DFT results

Compound, Symmetry, Method, Remark, Result
RuNdSi2, P2_1/m, r2SCAN meta-GGA, -, N(EF) 0.39 per eV per atom
TbTlP2Se6, P2_1, r2SCAN+rVV10, 4f levels left out, bandgap pressure coefficient αP -100 meV/GPa; calculated hydrostatic deformation potential of the gap (dE_g/dlnV) 2.90 eV; calculated volume deformation potential of the minimum direct band gap 2.51 eV; incompressibility K 29.0 GPa
PuScCaO6, P-31c, r2SCAN meta-GGA, -, V/N 14.0 Å^3/atom
C19H13ClO, Pc, r2SCAN+rVV10, -, C 2p orbital occupancy per atom 2.8; centroid of the occupied C 2p PDOS (E_VBM = 0) -4.81 eV; H 1s orbital occupancy per atom 0.7; centroid of the occupied H 1s PDOS (E_VBM = 0) -5.85 eV; O 2p orbital occupancy per atom 4.6; centroid of the occupied O 2p PDOS (E_VBM = 0) -3.16 eV